Within HSE06 on r²SCAN geometries, the coherent twin interface on the (111) plane in SiC [F-43m] (rotation twin, hole density of 10×10²⁰ /cm³ in the valence band) (remark: not checked against measurements; the cell has little or no gap) is found to have a planar fault energy of -9.6 mJ/m².
Within PBEsol on r²SCAN geometries, the coherent twin interface on the (111) plane in InSb [F-43m] (rotation-type twin, compressed by 3% perpendicular to the fault plane, constant-stress enthalpy including the work term) (remark: not checked against measurements) is found to have a planar fault energy of 21.0 mJ/m².
Within DFT-r2SCAN, the I1-type BSF on (0001) in BeO [P6_3mc] (in-plane biaxial strain of +2% (positive = tensile)) (remark: not checked against measurements) is found to have a planar fault energy of 49.0 mJ/m².
Within DFT-r2SCAN, the (111) CSF in PdCu3 [Pm-3m] (1/6[11-2] translation across the fault plane) (remark: this method missed its lab check) is found to have a planar fault energy of 116 mJ/m².
Within RPBE on r²SCAN geometries, the coherent twin boundary through the cations on (111) in ZrN [Fm-3m] (remark: not checked against measurements) is found to have a planar fault energy of 94.4 mJ/m².
Within LDA on r²SCAN geometries, the (0001) I2 intrinsic stacking fault in Hf [P6_3/mmc] (ε_∥ = −2% (biaxial, in-plane, tension positive)) (remark: not checked against measurements) is found to have a planar fault energy of 318 mJ/m².
Within HSE06 on r²SCAN geometries, the (111) intrinsic stacking fault in GaP [F-43m] (hole concentration 10×10²⁰ cm⁻³) (remark: not checked against measurements) is found to have a planar fault energy of 34.5 mJ/m².
the intrinsic SF on (111) in random-alloy ZB Zn0.833Be0.167Se (local composition same as the bulk alloy (unsegregated)) was studied in HSE06 on r²SCAN geometries (remark: the same calculation in r2SCAN missed its lab check), where its areal fault energy equals 15.9 mJ/m².
The (0001) I2 intrinsic stacking fault in AlN [P6_3mc] (in-plane biaxial strain of +2% (positive = tensile)) was studied in PBEsol on r²SCAN geometries (remark: not checked against measurements), where its planar fault energy equals 265 mJ/m².
The antiphase boundary with (110) as its boundary plane in GaSb [F-43m] (in-plane biaxial strain of +2% (positive = tensile)) was studied in PBEsol on r²SCAN geometries (remark: not checked against measurements), where its planar fault energy equals 158 mJ/m².
The shifted antiphase boundary (APB) on the (110) plane of AlSb [F-43m] (with an in-plane translation away from the ideal structure) was studied in LDA on r²SCAN geometries (remark: not checked against measurements), where its planar fault energy equals 517 mJ/m².
The intrinsic stacking fault on (111) in BN [F-43m] (under 2% compressive biaxial strain in the plane) was studied in PBEsol on r²SCAN geometries (remark: not checked against measurements), where its planar fault energy equals 121 mJ/m².
The extrinsic stacking fault on (111) in Al [Fm-3m] was studied in DFT-r2SCAN (remark: not checked against measurements), where its planar fault energy equals 145 mJ/m² and its unrelaxed fault energy equals 146 mJ/m².
Within DFT-r2SCAN, the inclusion of four hexagonally stacked layers on (111) in Ru [Fm-3m] (both faces together) (remark: not checked against measurements) is found to have a planar fault energy of -1169 mJ/m² and an unrelaxed fault energy of -1025 mJ/m².
Within DFT-r2SCAN, the (0001) I2 intrinsic stacking fault in ZnO [P6_3mc] (hole concentration 2×10²⁰ cm⁻³) (remark: not checked against measurements) is found to have a planar fault energy of 67.8 mJ/m².
The (10-10) IDB* in GaAs [P6_3mc] was studied in LDA on r²SCAN geometries (remark: not checked against measurements), where its planar fault energy equals 216 mJ/m².
The antiphase boundary on (110) in InP [F-43m] (after sliding sideways from the ideal structure, under 3% compressive strain along the plane's normal, counting the work against that constant stress) was studied in DFT-r2SCAN (remark: not checked against measurements), where its planar fault energy equals 476 mJ/m².
The antiphase boundary with (110) as its boundary plane in ZnSe [F-43m] (after in-plane rigid-body translation from the ideal structure, free electron concentration 10×10²⁰ cm⁻³) was studied in PBEsol on r²SCAN geometries (remark: not checked against measurements), where its planar fault energy equals 772 mJ/m².
Within RPBE on r²SCAN geometries, the antiphase boundary on (112) in RuGa [Pm-3m] (with a shift of 1/2[11-1], after sliding sideways from the ideal structure) (remark: the same calculation in r2SCAN missed its lab check) is found to have a planar fault energy of 501 mJ/m².
The (111) intrinsic stacking fault in CdTe [F-43m] was studied in HSE06 on r²SCAN geometries, where its planar fault energy equals 9.2 mJ/m².
Within LDA on r²SCAN geometries, the antiphase boundary on (110) in ZnTe [F-43m] (after sliding sideways from the ideal structure, with 2×10²⁰ free holes per cm³) (remark: not checked against measurements) is found to have a planar fault energy of 1076 mJ/m².
The intrinsic stacking fault on (111) in BP [F-43m] was studied in r²SCAN with an RPA correction, where its planar fault energy equals 88.0 mJ/m².
Within HSE06 on r²SCAN geometries, the intrinsic SF on (111) in random-alloy ZB GaAs0.25Sb0.75 (local composition same as the bulk alloy (unsegregated)) (remark: the same calculation in r2SCAN missed its lab check) is found to have an areal fault energy of 40.8 mJ/m².
Within DFT-r2SCAN, the coherent twin boundary through the anions on (111) in PbTe [Fm-3m] (remark: not checked against measurements) is found to have a planar fault energy of 68.5 mJ/m².
Within DFT-r2SCAN, the I1-type BSF on (0001) in Si [P6_3/mmc] (remark: not checked against measurements) is found to have a planar fault energy of -41.6 mJ/m² and an unrelaxed fault energy of -39.3 mJ/m².
The (111) intrinsic stacking fault in Ir [Fm-3m] (short supercell) was studied in RPBE on r²SCAN geometries (remark: the same calculation in r2SCAN missed its lab check on alloys), where its planar fault energy equals 373 mJ/m².
The (111) intrinsic stacking fault in CdSe [F-43m] was studied in r²SCAN with an RPA correction, where its planar fault energy equals -4.1 mJ/m².
The I1-type BSF on (0001) in Ti [P6_3/mmc] was studied in RPBE on r²SCAN geometries (remark: not checked against measurements), where its planar fault energy equals 161 mJ/m².
The antiphase boundary with (110) as its boundary plane in InAs [F-43m] (after in-plane rigid-body translation from the ideal structure, hole concentration 10×10²⁰ cm⁻³) was studied in LDA on r²SCAN geometries (remark: not checked against measurements), where its planar fault energy equals 294 mJ/m².
The superlattice intrinsic stacking fault (SISF) on (111) in AlTi [P4/mmm] (displaced by 1/6[11-2], at an equibiaxial in-plane strain of 2% in compression) was studied in LDA on r²SCAN geometries (remark: the same calculation in r2SCAN missed its lab check), where its planar fault energy equals 187 mJ/m².
The 3-layer microtwin on (111) in Rh [Fm-3m] (for the pair of bounding faces) was studied in LDA on r²SCAN geometries (remark: not checked against measurements), where its planar fault energy equals 222 mJ/m².
Within DFT-r2SCAN, the (111) intrinsic stacking fault in Ge [Fd-3m] (ε_∥ = −2% (biaxial, in-plane, tension positive)) (remark: not checked against measurements) is found to have a planar fault energy of 58.9 mJ/m².